Computed values

Crystal	Space group	System	Functional	Remark	Result	experiment
LaC8	P6/mmm	(10-10) surface, 8.6 Å film	r²SCAN	-	specific surface energy 2.22 J/m^2	-
VMo2Se6	Cm, No. 8	2D sheet, 2 layers	rVV10	-	electron work function 5.45 eV	-
ordered In0.25Ga0.25Al0.5P	I-42m, No. 121	(100) facet, 5.6 Å film	PBEsol	-	calculated lowest direct band-gap energy E_dir 1.145 eV	-
Nb2Pd	P4/nmm	Cu substituting for Pd, 1 in 8	PBEsol	-	density of states N(E) averaged over approximately EF ± 0.4 eV 0.831 states/eV per atom	-
Ni2CoV3Si3	P3m1, No. 156	(11-20) facet, 7.4 Å film	r²SCAN+rVV10	-	electron work function 4.26 eV	-
FeGe2	P42/mnm	-	r²SCAN	-	lattice constant a 5.797 angstrom; lattice constant c 2.928 angstrom; density 6.788 g cm⁻³; mean nearest-neighbour distance 2.300 angstrom; Ge–neighbour distance averaged over the 3 closest atoms 2.313 angstrom	FeGe2 (tetragonal, I4/mcm): density = 7.7 g/cm³
HfIn2Cl2Br4	C2/m, No. 12	-	HSE06	-	lattice constant a 12.79 angstrom; lattice constant b 7.570 angstrom; lattice constant c 7.715 angstrom; density 4.401 g cm⁻³; mean nearest-neighbour distance 2.725 angstrom; angle between the a and c axes of the conventional cell 126.2 degrees	-
Ag4NiSc5	-	(110) thin film, about 9 Å thick (on the ordered crystal's own axes), with Au for the outermost Ag	r²SCAN	-	electron work function 3.49 eV	-
scandium monoselenide (ScSe)	P6_3/mmc, No. 194	(11-20) facet, 7.5 Å film	vdW-DF-cx	-	density of states N(E) averaged over approximately EF ± 0.4 eV 0.856 states/eV per atom	-
ordered Hg0.25Zn0.75Te	R3m, No. 160	Sb_Te center (site 4 of 4), 1 in 16	SG4	-	calculated largest gap near EF 0.432 eV; calculated HOMO-LUMO gap 0.000 eV	-
Ta4Ru3RhGa2Al2	Imm2	-	r²SCAN	-	density 12.11 g cm⁻³; mean nearest-neighbour distance 2.583 angstrom; lattice constant a 4.429 angstrom; lattice constant b 10.69 angstrom; lattice constant c 7.666 angstrom; Rh–neighbour distance averaged over the 11 closest atoms 2.764 angstrom	-
Y6FeTe2	P-62m	Cl substituting for Te, 1 in 6	HSE12s	-	density of states N(E) averaged over approximately EF ± 0.4 eV 0.770 states/eV per atom; spin polarization ratio near the Fermi energy 20.37 %; net spin magnetization integrated over the cell 5.351 μ_B; largest atomic spin magnetic moment 3.478 μ_B	-
ordered Sr0.5Ca0.5CuCl4	I422, No. 97	-	PET-OMat-S (machine-learned potential)	-	bulk modulus B 36 GPa	-
Sc6AlSn	P4/mmm	-	HSE06	-	density of states N(E) averaged over approximately EF ± 0.4 eV 1.228 states/eV per atom	-
YPd5Ga	P4/mmm	Al substituting for Ga, 1 in 4	MS-B86bl	-	density of states N(E) averaged over approximately EF ± 0.4 eV 0.482 states/eV per atom	-
InAu14Pd	Amm2, No. 38	H_i^{0} center, 32-atom cell, from the pure elements	r²SCAN	-	formation energy E_f 0.65 eV	-
InGaN2	Pc	neutral Ga vacancy (site 1 of 2), 32-atom cell	r²SCAN	-	net spin magnetization integrated over the cell 3 μ_B; largest atomic spin magnetic moment 0.611 μ_B	-
CdZn2S2Te	P3m1	(11-20) surface, 6.1 Å film	HISS	-	ionization energy 6.36 eV	-
FeIrO4	I41md	Mn substituting for Fe, 1 in 4	r²SCAN	doubtful: the cells may be in different spin or electronic states, so their differences needn't come from the stated change	change in average atomic volume 2.433 %	-
ordered MnBr0.25Cl0.25I2.5	Imm2, No. 44	-	vdW-DF2	-	density of states N(E) averaged over approximately EF ± 0.4 eV 0.654 states/eV per atom; spin polarization ratio near the Fermi energy 70.79 %; largest atomic spin magnetic moment 3.724 μ_B	-
TiHf2C3	P-3m1, No. 164	B_C center (site 3 of 4), 1 in 24	PET-MAD-S 1.6 (machine-learned potential)	-	substitutional energy 1.56 eV	-
Sn4Si12C4Ge11P	Cm, No. 8	-	r²SCAN+rVV10	-	density of states N(E) averaged over approximately EF ± 0.4 eV 0.101 states/eV per atom	-
Cu3Ni3MnSc	R3, No. 146	-	PET-OMat-S (machine-learned potential)	-	E_mix (ref. Sc2Ni3Cu3 and Mn2Ni3Cu3, both R32) 6.613 meV per atom	-
SnW3S7Se	P3m1, No. 156	V_W^{0} center (site 2 of 3), 36-atom cell, from the pure elements	r²SCAN+SOC	doubtful: it includes the strain energy of another functional's geometry	formation energy E_f 5.17 eV	-
wolframite-type scandium tantalate	-	Lu_Ta center, 25% Lu	GAM	-	calculated largest gap near EF 3.545 eV; calculated HOMO-LUMO gap 0.000 eV	-
Mn2ZnGa	P4/mmm	In substituting for Ga, 1 in 8	PET-OMat-S (machine-learned potential)	-	substitutional energy 0.91 eV	-
alpha-zinc orthovanadate	-	Hf_V center, 1 in 4	r²SCAN	doubtful: the moment doesn't fit the electron count, so bands are partly filled on this k-mesh	net spin magnetization integrated over the cell 0.541 μ_B; largest atomic spin magnetic moment 0.092 μ_B	-
delafossite silver indium oxide	R-3m, No. 166	-	HSE06	doubtful	hole effective mass (harmonic mean over directions) 1.265 m₀	-
φ-Al10Mn3	-	Fe_Mn center, 1 in 6	r²SCAN+rVV10	-	density of states N(E) averaged over approximately EF ± 0.4 eV 0.371 states/eV per atom; spin polarization ratio near the Fermi energy -14.14 %; net spin magnetization integrated over the cell 10.67 μ_B; largest atomic spin magnetic moment 2.147 μ_B	-
TiTaO4	Cmm2	Sn substituting for Ti (site 2 of 3), 1 in 6	HSE06	doubtful: it includes the strain energy of another functional's geometry	substitutional energy 6.03 eV	-
Cu3Ni3Ti2	R32, No. 155	(10-10) facet, 9.8 Å film	r²SCAN	-	mean nearest-neighbour distance 2.388 angstrom; distance between the top and bottom atomic planes of the slab 8.388 angstrom; minimum interatomic distance 2.331 angstrom	-
CaMnFeSi2	I-4m2	(100) surface, 7.7 Å film	PBEsol+DMFT	-	largest persistent d-electron local moment in the paramagnet 3.231 μ_B; largest equal-time local magnetic moment of any d shell 3.421 μ_B	-